Simulation summary

Within HSE06, as a correction to r2SCAN+rVV10, the Cu1 K1 S4 Tb2(130) surface (space group Cmcm) (remark: 4f levels left out) is found to have an ionisation energy calculated with HSE06 of 4.91 eV and a HSE06 electron affinity of the most stable surface of 3.06 eV.